[r²SCAN] AlSe (space group P6_3/mmc, #194), carriers: holes, per-atom: 0.1: superconducting critical temperature Tc at a hole concentration of 0.1 per atom in r2SCAN = 3.9 K, r2SCAN superconducting transition temperature from anisotropic theory with 0.1 holes per atom = 4.1 K, r2SCAN electron-phonon coupling constant λ at a doping of 0.1 holes per atom = 0.78, ω_log (r2SCAN, 0.1 holes/atom) = 8.0 meV
[r²SCAN] K2PdP2 (space group Cmcm, #63), carriers: holes, per-atom: 0.1: superconducting critical temperature Tc at a hole concentration of 0.1 per atom in r2SCAN = 6.1 K, r2SCAN superconducting transition temperature from anisotropic theory with 0.1 holes per atom = 6.3 K, r2SCAN electron-phonon coupling constant λ at a doping of 0.1 holes per atom = 0.90, ω_log (r2SCAN, 0.1 holes/atom) = 9.0 meV
[r²SCAN] Te3Se3 (space group R3, #146), carriers: holes, per-atom: 0.1: superconducting critical temperature Tc at a hole concentration of 0.1 per atom in r2SCAN = 12.7 K, r2SCAN superconducting transition temperature from anisotropic theory with 0.1 holes per atom = 12.8 K, r2SCAN electron-phonon coupling constant λ at a doping of 0.1 holes per atom = 2.18, ω_log (r2SCAN, 0.1 holes/atom) = 5.9 meV
[r²SCAN] ZrRuTe (space group F-43m, #216), carriers: holes, per-atom: 0.1: superconducting critical temperature Tc at a hole concentration of 0.1 per atom in r2SCAN = 0.8 K, r2SCAN superconducting transition temperature from anisotropic theory with 0.1 holes per atom = 0.9 K, r2SCAN electron-phonon coupling constant λ at a doping of 0.1 holes per atom = 0.39, ω_log (r2SCAN, 0.1 holes/atom) = 19.5 meV
[r²SCAN] chalcopyrite BeSiN2 (space group I-42d, #122), carriers: holes, per-atom: 0.1: superconducting critical temperature Tc at a hole concentration of 0.1 per atom in r2SCAN = 29.5 K, r2SCAN superconducting transition temperature from anisotropic theory with 0.1 holes per atom = 30.2 K, r2SCAN electron-phonon coupling constant λ at a doping of 0.1 holes per atom = 0.82, ω_log (r2SCAN, 0.1 holes/atom) = 52.5 meV
[r²SCAN] MgGeS2 (space group P-3m1, #164), carriers: holes, per-atom: 0.1 (remark: the doped crystal may be unstable): superconducting critical temperature Tc at a hole concentration of 0.1 per atom in r2SCAN = 30.4 K, r2SCAN superconducting transition temperature from anisotropic theory with 0.1 holes per atom = 29.7 K, r2SCAN electron-phonon coupling constant λ at a doping of 0.1 holes per atom = 3.06, ω_log (r2SCAN, 0.1 holes/atom) = 10.3 meV
[r²SCAN] CuAlSi2P4 (space group I-4, #82), carriers: holes, per-atom: 0.1: superconducting critical temperature Tc at a hole concentration of 0.1 per atom in r2SCAN = 1.7 K, r2SCAN superconducting transition temperature from anisotropic theory with 0.1 holes per atom = 1.8 K, r2SCAN electron-phonon coupling constant λ at a doping of 0.1 holes per atom = 0.47, ω_log (r2SCAN, 0.1 holes/atom) = 19.6 meV